DFT results

r2SCAN with spin–orbit coupling predicts that valence-band holes in AlCa2F7 [Pnma, No. 62] (remark: The holes are so heavy that they may hop rather than move in bands, which the calculation assumes) has a peak thermoelectric power factor per relaxation time at room temperature of 6.2 ×10¹⁰ W/(m K² s), a peak thermoelectric power factor per relaxation time at 600 K of 5.9 ×10¹⁰ W/(m K² s) and a peak thermoelectric power factor per relaxation time at 900 K of 6.1 ×10¹⁰ W/(m K² s).
r2SCAN with spin–orbit coupling predicts that mobile electrons in DyAl3B4O12 [R32, No. 155] has a Seebeck coefficient at 600 K and a carrier concentration of 1e+18 cm⁻³ of -761 μV K⁻¹, a Seebeck coefficient at 600 K and a carrier concentration of 1e+19 cm⁻³ of -563 μV K⁻¹, a Seebeck coefficient at 600 K and a carrier concentration of 1e+20 cm⁻³ of -365 μV K⁻¹ and a Seebeck coefficient at 600 K and a carrier concentration of 1e+21 cm⁻³ of -165 μV K⁻¹.
DFT-r2SCAN gives BeCN2 [I-42d] (at 600 K) a frequency at 50% cumulative lattice thermal conductivity of 130 1/cm and a frequency at 90% cumulative lattice thermal conductivity of 322 1/cm.
DFT-r2SCAN gives langasite-type NbAl3Sr3Si2O14 (remark: signs depend on the cell's orientation) an e11 of -0.44 C/m² and an e14 of 0.02 C/m².
HSE06 with spin–orbit coupling predicts that mobile electrons in ZnGeSe2 [P3m1, No. 156] has a Seebeck coefficient at 900 K and a carrier concentration of 1e+18 cm⁻³ of -643 μV K⁻¹, a Seebeck coefficient at 900 K and a carrier concentration of 1e+19 cm⁻³ of -447 μV K⁻¹, a Seebeck coefficient at 900 K and a carrier concentration of 1e+20 cm⁻³ of -265 μV K⁻¹ and a Seebeck coefficient at 900 K and a carrier concentration of 1e+21 cm⁻³ of -125 μV K⁻¹.
HSE06 with spin–orbit coupling gives valence-band holes in ordered InSe0.5S0.5 [P3m1, No. 156] a peak thermoelectric power factor per relaxation time at room temperature of 6.1 ×10¹⁰ W/(m K² s), a peak thermoelectric power factor per relaxation time at 600 K of 16 ×10¹⁰ W/(m K² s) and a peak thermoelectric power factor per relaxation time at 900 K of 26 ×10¹⁰ W/(m K² s).
DFT-r2SCAN predicts that BiSrSbO6 [P-31c, No. 163] has an average on-site force constant of Sr of 92 N/m, an average on-site force constant of Bi of 497 N/m, an average on-site force constant of Sb of 560 N/m and an average on-site force constant of O of 203 N/m.
DFT-r2SCAN gives Bi2GeO5 [Cm, No. 8] (remark: signs depend on the cell's orientation) an e31 of 0.14 C/m², an e32 of 0.20 C/m², an e33 of -1.29 C/m² and an e35 of 0.09 C/m².